According to a calculation of effective masses (r2SCAN on HSE06's structure, without spin-orbit coupling), MgTiN2 in I41/amd, #141 has an energy separation between the CBM and the opposite-spin conduction band edge of 0.00 eV, a vertical energy gap from the conduction band edge to the next band up of 1.64 eV, a minimum VB1–VB2 splitting over states near the VBM of 0.00 eV, a hole effective mass in the lightest direction of 0.37 m_0, a maximum eigenvalue of the hole effective-mass tensor of 0.72 m_0 and a splitting between the spin-up and spin-down valence band maxima of 0.00 eV.
At the a calculation of effective masses (r2SCAN on HSE06's structure, without spin-orbit coupling) level, rutile-type ZrO2 shows an energy separation between the CBM and the opposite-spin conduction band edge of 0.00 eV, a vertical energy gap from the conduction band edge to the next band up of 0.00 eV, a minimum VB1–VB2 splitting over states near the VBM of 0.52 eV, a hole effective mass in the lightest direction of 1.88 m_0, a maximum eigenvalue of the hole effective-mass tensor of 2.09 m_0 and a splitting between the spin-up and spin-down valence band maxima of 0.00 eV.
At the a calculation of effective masses (r2SCAN on HSE06's structure, without spin-orbit coupling) level, Sr3P2O2S6 in C2/m, #12 shows an energy separation between the CBM and the opposite-spin conduction band edge of 0.00 eV, a vertical energy gap from the conduction band edge to the next band up of 1.20 eV, a minimum VB1–VB2 splitting over states near the VBM of 0.77 eV, a hole effective mass in the lightest direction of 0.62 m_0, a maximum eigenvalue of the hole effective-mass tensor of 9.98 m_0 and a splitting between the spin-up and spin-down valence band maxima of 0.00 eV.
According to a calculation of effective masses (r2SCAN on HSE06+D3's structure, without spin-orbit coupling), In2Te5 in C2/c has an energy separation between the CBM and the opposite-spin conduction band edge of 0.00 eV, a vertical energy gap from the conduction band edge to the next band up of 0.06 eV, a minimum VB1–VB2 splitting over states near the VBM of 0.00 eV, a hole effective mass in the lightest direction of 0.31 m_0, a maximum eigenvalue of the hole effective-mass tensor of 1.74 m_0 and a splitting between the spin-up and spin-down valence band maxima of 0.00 eV.
At the a calculation of effective masses (r2SCAN on HSE06's structure, without spin-orbit coupling) level, WSb14O24 in P1, #1 shows an energy separation between the CBM and the opposite-spin conduction band edge of 0.00 eV, a vertical energy gap from the conduction band edge to the next band up of 0.30 eV, a minimum VB1–VB2 splitting over states near the VBM of 0.04 eV, a hole effective mass in the lightest direction of 16.99 m_0, a splitting between the spin-up and spin-down valence band maxima of 0.00 eV and a VB1–VB2 splitting at the VBM of 0.12 eV.
According to a calculation of effective masses (r2SCAN on HSE06's structure, without spin-orbit coupling), Mg3MoO6 in R-3, #148 has an energy separation between the CBM and the opposite-spin conduction band edge of 0.00 eV, a vertical energy gap from the conduction band edge to the next band up of 0.07 eV, a minimum VB1–VB2 splitting over states near the VBM of 0.11 eV, a hole effective mass in the lightest direction of 5.79 m_0, a maximum eigenvalue of the hole effective-mass tensor of 7.56 m_0 and a splitting between the spin-up and spin-down valence band maxima of 0.00 eV.
At the a calculation of effective masses (r2SCAN on HSE06's structure, without spin-orbit coupling) level, Zn4TeS3 in R3m, #160 shows an energy separation between the CBM and the opposite-spin conduction band edge of 0.00 eV, a vertical energy gap from the conduction band edge to the next band up of 1.00 eV, a minimum VB1–VB2 splitting over states near the VBM of 0.00 eV, a hole effective mass in the lightest direction of 0.41 m_0, a splitting between the spin-up and spin-down valence band maxima of 0.00 eV and a VB1–VB2 splitting at the VBM of 0.00 eV.
According to a calculation of effective masses (r2SCAN on HSE06's structure, without spin-orbit coupling), In2AlN3 in Cmc21, #36 has an energy separation between the CBM and the opposite-spin conduction band edge of 0.00 eV, a vertical energy gap from the conduction band edge to the next band up of 2.75 eV, a minimum VB1–VB2 splitting over states near the VBM of 0.00 eV, a hole effective mass in the lightest direction of 1.61 m_0, a maximum eigenvalue of the hole effective-mass tensor of 2.28 m_0 and a splitting between the spin-up and spin-down valence band maxima of 0.00 eV.